DFT results

At the r2SCAN+rVV10 fit to orders level, YMnTe₄ (space group P4/nmm) (transition: Néel) shows a mean-field Néel temperature T_N from energy mapping of 1226 K, a Curie–Weiss temperature Θ_CW from exchange parameters fitted to magnetic orderings of -2117 K, a spin-wave bandwidth from exchange constants fitted to magnetic orderings of 127 meV and a magnon speed from a fit to the energies of magnetic configurations of 38.5 km/s.